First-principles data

Within HSEsol, the trigonal Cd2SrAs2 (0001) surface (space group P-3m1) (22.0-Å-thick slab) is found to have a calculated smallest direct gap of 0.956 eV. cubic PdRbCsCl6 (space group F-43m) was studied in r2SCAN meta-GGA, where its calculated band gap equals 1.55 eV.